DFT results

* bare TiN(100), band of the Hf-Cl stretch of Cl bonded to Hf and Ti (2 modes per cell) at the reacting site after the step HfCl4 → HfCl3* + Cl*, 1.2 nm² cell: DFT (PBEsol) (remark: the product may have lower forms) bond length averaged over the stretching bonds 2.362 angstrom
* amorphous indium gallium oxide with an atomic In:Ga ratio of 2:1, Ga atom (bonded to 4 O; 3.55 Å from the defect) at an O vacancy holding one H (charge -1; as H on metal; the missing O was bonded to 2 In and 1 Ga; nearest metals Ga at 1.5 Å, In at 2.0 Å, In at 2.6 Å, In at 3.2 Å and Ga at 3.2 Å): r2SCAN meta-GGA (remark: such values missed their lab check; a learned potential made the glass; it may ionize in a larger cell; metals trap two of the electrons, and in HSE06 such forms are almost never as stable as charge +1) C_Q(⁷¹Ga) 16.8 MHz, η_Q 0.89
* gallium vacancy near the interface of HfO2 with the (110) surface of GaAs, 3.3 Å into the GaAs from interface 2, the lower (110) face of GaAs against HfO2, at a site bonded to 4 As, Fermi level at the VBM of GaAs, against α-Ga: HISS (remark: one site in one model; includes a wider rearrangement of the stack; not converged with the cell's size; a hybrid's energy for a metal is a doubtful reference; not checked against measurements) defect formation energy in charge state +2 3.19 eV
* CH2CHCH2(ads) → CH2CHCH(ads) + H(ads) on Si-terminated RhSi(011), MnP structure with axes b < a < c, at an Cl precoverage of 6.3 nm⁻², 1.58 nm² cell: RPBE//rev-vdW-DF2 (remark: not checked against measurements) surface reaction energy ΔE, each adsorbate in its own cell 0.02 eV
* HCOOH(ads) → HCOO(ads) + H(ads) on Mo(321) at a Cl precoverage of 7.2 nm⁻², 1.11 nm² cell: harmonic transition-state theory on r2SCAN+rVV10//rev-vdW-DF2 (remark: the same calculation in rev-vdW-DF2 missed its lab check on clean surfaces' barriers; the layer rearranges into a higher form than its reference, and a lower one may exist) log₁₀ of the forward rate constant k_f (s⁻¹) at 200 °C 9.9, log₁₀ of the forward rate constant k_f (s⁻¹) at 300 °C 10.7, log₁₀ of the forward rate constant k_f (s⁻¹) at 400 °C 11.2
* HfC [Fm-3m], Sb on C's site, rich limits set by the pure elements or spontaneous vacancies, ignoring other compounds: PBEsol on r2SCAN geometries (remark: not checked against measurements) dissolution energy of Sb from bulk Sb (Hf-rich) 4.74 eV, dissolution energy of Sb from bulk Sb (C-rich) 5.96 eV
* aqueous [Hg(C2H3N3)2(H2O)3]²⁺, square pyramidal, singlet, ligand bound by 2 ring N, protonated at ring N ×2; ligand, in any protonation state: 1,2,4-triazole: ωB97M-V/SMD//B3LYP-D4 with 12 explicit outer waters combined IAO charge of all outer-sphere H2O molecules 0.36 e
* α-cristobalite SiO2(101) surface with 4.9 single silanol groups per nm², band of the O-H stretch of weakly hydrogen-bonded OH bonded to Si (2 modes per cell) at the reacting site before the step O-HfCl3* + MeNH2 → O-HfCl2(NHMe)* + HCl (earlier: HfCl4 binds at O-H and loses Cl as HCl), 1.6 nm² cell: rev-vdW-DF2 bond length averaged over the stretching bonds 0.974 angstrom